According to HSE06 hybrid DFT, ScCr(BO3)2 (R-3) has a calculated smallest direct band-gap energy Eg,dir of 4.79 eV.

According to perturbation theory (r2SCAN), AlSiS (R-3m) has an optical dielectric constant (AMSET input) of 6.6.

According to r2SCAN+rVV10, ZnInAsTe (R3m) has an E_form of -0.4 eV atom⁻¹.

At the r2SCAN+rVV10, averaged at 300 K level, RbTlGeS3 (C2/m) shows an average hole effective mass of 1.23 m_e.

At the r2SCAN meta-GGA level, Cu2ZnSiTeSe3 (P1) (temperature: 300, grain: 20) shows a lattice contribution to the thermal conductivity at 300 K, maximized over direction (Boltzmann equation, r2SCAN functional) of 4.69 W/mK, a r2SCAN-BTE orientationally averaged lattice thermal conductivity at 300 K in the isotopically pure limit of 4.63 W/mK, a four-phonon contribution to the total scattering rate of heat-carrying phonons at 300 K (BTE, r2SCAN) of 11.2 %, a Λ50 at 300 K (phonon BTE, r2SCAN) of 113.7 nm, a BTE-calculated LTC along the a axis at 300 K using r2SCAN of 4.52 W/mK and a b-axis κl at T = 300 K obtained by solving the BTE with the r²SCAN functional of 4.54 W/mK.

According to r2SCAN meta-GGA, Ag2HgGeSe2S2 (C2) has an E_form of -0.3 eV atom⁻¹.

According to r2SCAN with independent particles and HSE06's gap, where absorption reaches 1 per μm, Bi3SbTe6 (R3m) (remark: by direct transitions alone, 0.16 eV above the indirect gap) has an E(α = 1 μm⁻¹) of 1.15 eV.

At the r2SCAN+U level, Mg4Co3Al2Sn3O16 (Cm) shows a bulk modulus B of 136 GPa.